Simulation summary

monoclinic NbWS4 (Cm, No. 8), 2D form, thickness 1 layer by r2SCAN+rVV10 => workfunction 6.08 eV